First-principles data

When Ti3Nb3HgIn (P4mm) is calculated with derived from ABINIT (r2SCAN) and from Eliashberg theory (on PBEsol's linear response), the μ₀H_c(0 K) is 5 mT.
When ZrRhGe (P-62m) is calculated with derived from our DFT code (r2SCAN) and from Eliashberg theory (on PBEsol's linear response), the μ₀H_c(0 K) is 80 mT.